First-principles data

With AM05, we obtain for CsI6PtRb in F-43m (-2.4% isotropic strain within the (111) plane) (remark: doubtful: the gap is so narrow that the bands may be inverted) a directionally averaged hole effective mass (harmonic mean) of 0.825 m₀.
Calculations on BiCl9Cs3Sb in P3m1 with DFT (PBEsol) yield a directionally averaged hole effective mass (harmonic mean) of 1.343 m₀.